{"formula": "tetragonal Ta2RuPtSn2", "sg": "I-42d, tetragonal", "case": "vacant tin site", "xc": "DD-RSH-CAM", "E(+2/+1) - E_VBM [eV]": 0.39, "E_CBM - E(+2/+1) [eV]": 0.88, "E(+1/0) - E_VBM [eV]": 0.53, "E_CBM - E(+1/0) [eV]": 0.73, "E(0/−1) - E_VBM [eV]": 0.74, "E_CBM - E(0/−1) [eV]": 0.53}